Calculated properties

formula, space group, functional, remark, site magnetic moment (max.) [Bohr magnetons], saturation magnetization [T], "lowest energy among non-FM spin configurations, referenced to FM [meV per magnetic atom]"
tetragonal Cd6 Fe1 O8, No. 139, r2SCAN meta-GGA, the magnetic order is undecided, 3.16, 0.00, 0.0